Computed values

amorphous InGaZnO4, O atom (bonded to 1 In and 2 Zn; to 1 In and 3 Zn without the defect; 1.77 Å from the defect) at an O vacancy holding two H (charge +2; as one H on metal and a hydroxyl; the missing O was bonded to 3 In and 1 Ga; nearest metals In at 2.1 Å, In at 2.2 Å, Ga at 2.3 Å, In at 2.4 Å and Ga at 3.4 Å) by HSE06 on r²SCAN geometries (remark: such values missed their lab check; a learned potential made the glass) -> ¹⁷O quadrupole coupling C_Q (eQV_zz/h) 4.07 MHz